Simulation summary

The (110) surface plane of FrPbSb (C2/m, #12) (film 8.6 angstroms in thickness) was studied in DFT (PBEsol), where its CBM depth below vacuum equals 3.23 eV. Within rev-vdW-DF2, a two-dimensional crystal of WSSe (Pmma, #51) (thickness of 2 layers) is found to have a CBM depth below vacuum of 3.94 eV. Within vdW-DF2, the (001) surface of Sc2InN3 (P4/nmm) (13.6 Å film) is found to have a CBM depth below vacuum of 4.18 eV. Within PBEsol+D3, a two-dimensional crystal of Ga8Te3Se5 (Cm, #8) (1L) (remark: doubtful) is found to have a CBM depth below vacuum of 4.11 eV. The (010) surface of MoGaO3 (C2/c) (9.1 Å film) was studied in DFT (PBEsol) (remark: not the ground state; doubtful: the cell's symmetry or starting geometry may have kept it from a lower structure), where its CBM depth below vacuum equals 4.26 eV. Within HSE03, the (100) surface plane of In5Cl3I2 (C2/m, #12) (film 12.7 angstroms in thickness) is found to have a CBM depth below vacuum of 3.08 eV. Within WC, the (100) surface plane of thallium gallium selenide (I4/mcm, #140) (film 11.9 angstroms in thickness) is found to have a CBM depth below vacuum of 4.94 eV. Within DFT (PBEsol), the (010) surface plane of Rb2Se5 (C2/m, #12) (film 12.7 angstroms in thickness) is found to have a CBM depth below vacuum of 3.64 eV.